DFT results

vdW-DF3-opt2 run on rock-salt BaSe [Fm-3m] finished: formation energy = -2.13 eV per atom; vs experimental value: formation enthalpy -89 kcal/mol (298.15 K)
OFR2 run on L12 ZrRh3 finished: formation energy = -0.70 eV per atom
HSE06 hybrid DFT run on Rb2In2(Te4O10)(TeO3)2 [P-1] finished: formation energy = -1.25 eV per atom
HSE06+D3 run on orthorhombic yttrium fluoride finished: formation energy = -4.38 eV per atom; vs experimental value: formation enthalpy -410.7 kcal/mol, or -4.452 eV/atom (orthorhombic, 298 K)